With GFN1-xTB (tight binding), we obtain for PbSi7C8 (P3m1) an electron effective mass m* of 0.67 m_0.
With PBE, we obtain for RuIrCuAl (P4mm) a formation energy per atom of -0.17 eV/atom.
With PBEsol, we obtain for MgSiTa2O8 (P2) a cell volume per atom of 10.1 Å³ per atom.
With rev-vdW-DF2, we obtain for FeOCl (P2/c) (+1% strain along the [100] axis, no transverse cell relaxation) a largest atomic spin magnetic moment of 3.559 μ_B, a strain energy per atom of 0.491 meV atom⁻¹ and a stress along the uniaxial loading direction (positive for tension) of 1.252 GPa.
Calculations on Ni3Ag3Bi2 (Pm) with PBE yield a near-Fermi-level density of states (DOS, window half-width ≈ 0.2 eV) of 0.602 states/eV per atom.
Calculations on Zr3SnO8 (Pm-3m) with AM05 yield a calculated minimum direct band gap of 0.416 eV.
Calculations on ordered Ta1.5Nb1.5RuC2 (P-3m1) (-2% uniaxial deformation along [1-100]) with PBE yield an a of 3.083 Å, a c of 18.70 Å, a ρ of 11.42 g/cm³, a nearest-neighbor distance averaged over all atoms of 2.266 Å, a smallest first-neighbour distance of ruthenium of 2.746 Å and a longest Ru bond length in the first coordination shell of 3.140 Å.
With HSE06, we obtain for Na4MgTe2Cl2 (I4/mmm) (remark: doubtful: the step to a band edge, which was taken from another method's bands, may not hold here) a calculated energy band gap of 1.43 eV.
With PBEsol, we obtain for Nb3VC2N2 (Cm) a cell volume per atom of 10.4 Å³ per atom.
With HSE06, we obtain for B2Te5 (I4/m) a calculated minimum direct band gap of 1.474 eV.
Calculations on CdZn5O6 (Pmm2) (biaxial ε_∥ = +0.8%, (001) plane) with PET-OMAD-S (machine-learned potential) yield a cell volume per atom of 12.4 Å³ per atom.
Calculations on WS3 (P4/ncc) with PBE+D3(BJ) yield an energy relative to the P4/nmm phase of -285.9 meV atom⁻¹.
Calculations on Ta2V3CN4 (I4/mmm) with r²SCAN yield a near-Fermi-level density of states (DOS, window half-width ≈ 0.2 eV) of 0.626 states/eV per atom.
Calculations on elpasolite Cs2NaYF6 with revPBE yield an electron effective mass m* of 0.49 m_0.
Calculations on Ruddlesden-Popper Sr2SnO4 (I4/mmm) (biaxial ε_∥ = +2%, (100) plane) with vdW-DF-cx yield an electron effective mass m* of 0.35 m_0.
Calculations on Nb5MoC3N3 (P3m1) (biaxially strained by +1.5% in the (0001) plane, cell otherwise fixed) with r²SCAN yield a near-Fermi-level density of states (DOS, window half-width ≈ 0.4 eV) of 0.441 states/eV per atom, a strain energy per atom of 11.00 meV atom⁻¹ and a mean in-plane stress (negative in compression) of 10.73 GPa.
Calculations on ordered SnS0.5Se1.5 (C2/m) (biaxially strained by +2% in the (100) plane, cell otherwise fixed) with PBE+D3(BJ) yield a strain energy per atom of 7.985 meV atom⁻¹ and a mean in-plane stress (negative in compression) of 2.492 GPa.
With PBEsol, we obtain for Cu3Au-type PtCu3 (at 7.5 gigapascals) a cell volume per atom of 11.9 Å³ per atom.
Calculations on Na3BaLuSe4 (P-43m) (+1.5% uniaxial deformation along [001]) with PET-MAD-S 1.6 (machine-learned potential) yield a cell volume per atom of 33.1 Å³ per atom.
Calculations on BaSi2 (P6/mmm) (+1% uniaxial deformation along [1-100]) with PBE yield a near-Fermi-level density of states (DOS, window half-width ≈ 0.2 eV) of 0.589 states/eV per atom.
With HSE06, we obtain for ordered Sn0.25Si0.75O2 (C2/m) (at 3 gigapascals) a calculated energy band gap of 5.46 eV.
With CHGNet 0.3.0 (machine-learned potential), we obtain for Ti2MnFe (P4/mmm) (biaxial ε_∥ = +2.25%, (001) plane) (remark: without LO-TO splitting) a maximum zone-center phonon frequency (no LO-TO splitting) of 253 cm^-1.
Calculations on ordered Al0.5Ga0.5P (P3m1) (biaxial ε_∥ = +1%, (0001) plane) with PBE yield a (0001) out-of-plane strain of -0.408 %.
Calculations on Mg2CdCaSe4 (Cm) (biaxial ε_∥ = +1%, (001) plane) with HSE06@PBE yield a calculated energy band gap of 2.74 eV.